DFT results

Compound	Case	Theory	Remark	Ionization energy shift with respect to the bare film (referenced to the bulk band edge, average of both faces) [eV]
unsupported 5-cation-layer (111) slab cleaved from ferroelectric o-Hf0.5Zr0.5O2 (Pca21)	polar c axis, alternating Hf and Zr planes, 1×2 supercell, 3 OH⁻ adsorbed on the positive surface and 3 H⁺ on the negative surface per 91 Å² cell	one-shot HSE06 on r2SCAN+rVV10 orbitals and geometries	not checked against measurements; sensitive to the arrangement of H	-1.11
free-standing (101) slab of tetragonal (P42/nmc) HfO2 with 5 cation layers	indexed with a = 3.6 Å, b = 3.6 Å, c = 5.2 Å, coverage of 3 NH3 per 45 Å² on each surface	one-shot HSE06 on r2SCAN+rVV10 orbitals and geometries	not checked against measurements; it may have no barrier to the lower form; sensitive to the arrangement of H; only metastable	-2.45